Computed values

compound  symmetry  method  result
ScOI  R-3m  r²SCAN+rVV10  average volume per atom 20 A^3/atom
BiRbO2  C2/c, monoclinic  r²SCAN  mass density 6.33 g/cm3; cohesion energy 3.62 eV/atom
Ca3Y2O6  C2/m  r²SCAN  average volume per atom 15 A^3/atom
Ge2OS  P-1, triclinic  vdW-DF3-opt2  E_form -0.8 eV/atom
BaBeS2  P21/c  HSE06  calculated direct gap E_g^dir 3.61 eV
CuI:Li ([Li] = 10^18 cm⁻³, growth temperature 225 °C, anion share 0.7)  -  VASP (PBEsol with hybrid band edges)  log10 of the hole concentration in cm⁻³ 18.65; acceptor level measured from the valence-band edge 0.150 eV; log10 of the compensating charge density in cm⁻³ 16.84; solute supersaturation Δμ -0.318 eV
Si: silicon with 1 B and 2 Zn added, and 1 Si removed, in charge state +1, structure e18ee6  -  Ours   (PBEsol)  energy change from the start -2.23 eV
TiBe2Sr2O6  R-3m, rhombohedral  r²SCAN  net spin moment 0.0 μB per atom